Calculated properties

Compound & Symmetry & Case & Method & Remark & Result \\
\hline
am-SiO$_2$ with a surface concentration of 4.1 Si-CH$_3$ moieties per nm² & - & C atom (in C5H10O2; bonded to 4 C) of reacted tBuCOOH (turned into C6H13O2 (with CH3 from the slab, on Si)), coverage 0.69 per nm² & r²SCAN+rVV10 & one small patch, and a learned potential made the glass; other products may be lower & minimum bond distance r$_{min}$(C–C) 1.53 Å; largest bond length d(C–C) 1.55 Å; height z (z = 0 at the top heavy atom of the adsorbate-free surface) 1.1 Å \\
S interstitial inside the layer of free-standing monolayer 2H-WS$_2$ & - & - & rev-vdW-DF2 & - & charge state with the lowest formation energy at midgap E$_F$ 0.00 e \\
wurtzite GaN alloyed with La at 33.3% of the cation sites & - & (0001) film at 0% biaxial strain, one quasi-random Ga32La16N48 cell & GGA-PBEsol & the same calculation in HSE06 missed its lab check & computed energy band gap (counting any defect levels) 1.1 eV \\
HfSiO4 & I41/amd & B on Si's site, charge +1, spin 1, about C2v symmetry, nucleus: O with 1 Si at 1.63 Å and 2 Hf at 2.07 to 2.39 Å, 2.82 Å from the atom with the most spin, mean of 2 alike & r²SCAN on HSE06 geometries & a lower, rearranged state exists; the sign means little, as η is near 1 & quadrupolar coupling constant χ of oxygen-17 2.62 MHz \\
A-type La$_2$O$_3$ & - & Al at the La position (Al$_{\mathrm{La}}$), charge -1, spin 1/2, about Cs symmetry, nucleus: La with 7 O at 2.35 to 2.70 Å, 6.81 Å from the atom with the most spin & DD-PBE0 on HSE06 geometries & hardly checked against measurements for such a metal; the cell is far too small for this state; the orbital term is left out, and may be large; the isotropic part lacks core polarization & A$_{iso}$(¹³⁹La) 13.7 MHz; lanthanum-139 axial hyperfine parameter b (with A∥ = a + 2b) -0.26 MHz \\
Au/β-Si$_3$N$_4$(0001) (single adatom, clean surface) & - & unreacted with the surface & GGA-PBEsol & the same calculation in r2SCAN+rVV10 missed its lab check; the surface is metastable, as it has a lower form & adatom binding energy E$_b$, free-atom reference (positive = bound) 2.68 eV \\
O_i defect in amorphous In-Ga-Zn oxide, cation ratio In:Ga:Zn = 1:4:1 & - & at a site where it rests at charge 0 as a peroxide ion, with O bonded to Ga at 2.06 Å, In at 2.26 Å, Zn at 2.29 Å, and O bonded to Ga at 1.97 Å, In at 2.17 Å & HSE06 (relaxed in HSE06) & a learned potential made the glass; not checked against measurements, and a related check on crystals missed; one site in one model & effective Hubbard correlation energy U of the defect -1.30 eV \\
β-Ga$_2$O$_3$ & - & Zn at the Ga position (Zn$_{\mathrm{Ga}}$), on the 4i site with 4 O neighbours at a mean 1.85 Å & HSE & - & nearest-neighbour Zn–O distance, charge state +1 1.86 Å; Zn displacement from the ideal lattice site, charge state +1 0.18 Å; nearest-neighbour Zn–O distance, charge state 0 1.89 Å; Zn displacement from the ideal lattice site, charge state 0 0.11 Å; nearest-neighbour Zn–O distance, charge state -1 1.92 Å; Zn displacement from the ideal lattice site, charge state -1 0.01 Å \\
amorphous phase of InGaZnO$_4$ & - & reaction Ga-O + H2 → Ga-H + H-O of one molecule with one Ga-O bond, at one 1.86 Å bond picked as typical, with the attacked Ga bonded to 4 O, and the leaving O to 2 Ga, 1 Zn and 1 In at angles of 83°, 98° and 116° to the bond & r²SCAN+rVV10 & a learned potential made the glass; reducing the cations instead may be far more favourable; the attacked bond doesn't fully break & computed Γ-point band gap of the cell at the transition state 1.47 eV; computed band gap E$_g$ of the simulation cell (Γ point, product) 1.63 eV \\
native oxide of tungsten, modeled as amorphous WO$_3$ with 4.1 OH per nm² & - & reaction HfCpCl3 → Hf(C5H5)Cl2* + Cl* (HfCpCl3 = trichloro(cyclopentadienyl)hafnium), 1.46 nm² cell & r²SCAN+rVV10 & one patch of a glass that a learned potential made & length of the Hf-O bond created by the reaction, measured in the product 1.95 Å; length of the Cl-W bond created by the reaction, measured in the product 2.49 Å \\
PtSi & Pnma, orthorhombic & anti-site disordering, long-range order parameter 0.90, where 1 is ordered and 0 random, atoms at rest, averaged over directions & r²SCAN + Kubo-Greenwood on PBEsol geometries & not checked against measurements; the perfect host distorts too; part may come from the host's own distortion & residual (zero-temperature) resistivity 120 uOhm cm \\
V_O in an a-SiO$_2$ stack with Mo(110) electrodes on both sides and 1.8 excess O/nm² & - & 1.6 Å from the electrode's outer plane at interface 2, at a site bonded to 3 Mo + 1 Si, 8.9×10¹³ per cm² & HSE & one site in one model; only metastable here; includes a wider rearrangement of the stack; not checked against measurements & formation energy with the electron reservoir at the electrode Fermi level and O$_2$ molecules as the atomic reservoir 4.24 eV; reaction energy for O scavenging from this site by the electrode, interstitial incorporation in its interior (negative = exothermic) 3.62 eV \\
corundum (Al$_2$O$_3$) & - & vacancy-Cl pair (v$_{\mathrm{O}}$–Cl$_{\mathrm{O}}$), in its lowest form at each charge & r²SCAN & not checked against measurements & relaxation volume of the defect with charge 0 13.9 Å3 \\
substrate-free HfO$_2$ film with a thickness of 6 cation layers, cut parallel to the (001) plane of the polar Pca21 crystal & - & polar axis c, 1×2 cell, with 2 × (OH⁻ added on the positive face and H⁺ added on the negative face), doped with 2 Al for Hf and 1 O vacancy per 52 Å² cell, dopants in the outermost cation layer at the polarization's negative face & one-shot HSE06 on r²SCAN+rVV10 orbitals and geometries & not checked against measurements; sensitive to the arrangement of H; the k-mesh can miss a band edge & IE (positive polar face) 7.65 eV; E$_{vac}$ − E$_{VBM}$ at the negative polar surface 6.86 eV; electron affinity χ of the positively poled surface 2.09 eV; electron affinity (EA) on the face with negative polarisation charge 1.31 eV; computed energy band gap (counting any surface states) 5.6 eV \\
SiBr$_4$* dissociation to SiBr$_3$* + Br* at the (110) surface of molybdenum & - & - & r²SCAN+rVV10//rev-vdW-DF2 & the same calculation in rev-vdW-DF2 missed its lab check; it probably has a faster way to split; no saddle, as the path falls straight to the products; a reactant or product has no intact minimum; further bonds break past the saddle & E$_{max}$ of the proposed path vs. gas-phase reactant -4.34 eV \\
MgAl$_2$ & I4$_1$/amd, tetragonal & - & TASK & not checked against measurements & S$_F$, summed over both spins 36.1 Å⁻²; average Fermi velocity 12.0 ×10⁵ m/s; DOS at E$_F$ 0.358 states/(eV atom) \\
gas-phase dissociation ZnMe(CF3)⁺ → ZnMe⁺ + CF3 & - & - & ωB97M-V//ωB97X-D3(BJ) & not checked against measurements & ΔE of dissociation at 0 K 0.77 eV \\
wurtzite AlN co-doped with Mg (8.33% of cation sites) and Zr (8.33% of cation sites) & - & (0001) film at -2% biaxial strain, one quasi-random Al40Mg4Zr4N48 cell & r²SCAN & the same calculation in r2SCAN+rVV10 missed its lab check & k_t² 5.8 % \\
rutile modification of TiO$_2$ & - & (001) film at +2% biaxial strain, space group I-4, the ideal rutile cell's axes a ≤ b & DFT-LDA & not checked against measurements; its symmetry isn't settled & lattice parameter a 4.643 Å; b lattice parameter 4.643 Å; c-axis length 2.886 Å; volume per formula unit 31.10 Å3 \\
two-atom system of uncharged Zr and Sb in free space & - & lowest electronic state found, the interaction energy over the bare nuclei's repulsion & scalar-relativistic r²SCAN & not checked against measurements; r2SCAN's free Zr atom has a configuration that isn't the lowest in CCSD(T) & ratio of the interatomic potential to the unscreened nuclear Coulomb repulsion at 1.1 Å 0.00612; ratio of the interatomic potential to the unscreened nuclear Coulomb repulsion at 1.2 Å 0.00453; ratio of the interatomic potential to the unscreened nuclear Coulomb repulsion at 1.3 Å 0.00331; ratio of the interatomic potential to the unscreened nuclear Coulomb repulsion at 1.4 Å 0.00240; ratio of the interatomic potential to the unscreened nuclear Coulomb repulsion at 1.5 Å 0.00173; ratio of the interatomic potential to the unscreened nuclear Coulomb repulsion at 1.6 Å 0.00124 \\
SrTiO$_3$ (perovskite, 8 f.u.) with Y-for-Ti substitution (×2) and O vacancy (×1) & - & lowest arrangement found, stress-free, space group P1, pseudocubic axes a ≤ b ≤ c, single domain at 0 K and fixed strain & DFT-LDA & the same calculation in r2SCAN+rVV10 missed its lab check; the cell is polar, so this may be a frozen ferroelectric's response; omits the quantum motion that keeps real SrTiO3 non-polar & orientationally averaged static dielectric constant 33.6; static dielectric constant along a 42.3; static permittivity in the b direction 32.5; zero-frequency relative permittivity for E ∥ c 26.1 \\
C interstitial at the 61.9° Σ17 (1 $\bar{5}$ 5)/($\bar{7}$ $\bar{1}$ 1) asymmetric GB of CaF2-type CoSi$_2$ & - & site ranked 35 of 107 from the most stable by a learned potential, 0.99 solute atoms per nm² & r²SCAN & not checked against measurements; it moved off that site as it relaxed; may depend on the cell's size & E(segregated) − E(most stable site in bulk CoSi$_2$) -0.42 eV \\
Sr$_3$Ag$_2$ & R$\bar{3}$, rhombohedral & r2SCAN structure & r²SCAN + Boltzmann transport with a constant mean free path & this method missed its lab check; the bands' parts of the mean Hall coefficient nearly cancel, so unequal scattering could change even its sign & effective carrier density derived from the magnitude of the averaged Hall coefficient at 295 K 5.94 ×10²² cm⁻³; μ$_H$(295 K) per nm of mean free path 0.341 cm² V⁻¹ s⁻¹ \\
CH$_2$CCH$_2$ adsorbate on NiSi$_2$(111), Si-terminated & - & - & detailed balance with unit sticking on RPBE//rev-vdW-DF2 & the same calculation in rev-vdW-DF2 missed its lab check on binding energies & log10(k$_{des}$/s⁻¹) at 200 °C 6.5; log10(k$_{des}$/s⁻¹) at 300 °C 8.6; log10(k$_{des}$/s⁻¹) at 400 °C 10.0 \\